DFT results

Q: What does PBEsol give for cubic CuIr₄Ti (space group F4̄3m)?
A: The theoretical density is 15.88 g cm⁻³, the average nearest-neighbor distance ⟨dNN⟩ is 2.677 angstrom, the a-axis length is 7.167 angstrom and the mean distance d_avg of the 6 nearest atoms from the Ir site is 2.534 angstrom.

Task: estimate the r2SCAN result for tetragonal Zn₂Ir₂La (space group I4/mmm).
Answer: theoretical density 11.73 g cm⁻³, average nearest-neighbor distance ⟨dNN⟩ 2.619 angstrom, a-axis length 4.451 angstrom, c lattice constant 9.346 angstrom and mean distance d_avg of the 5 nearest atoms from the Zn site 2.480 angstrom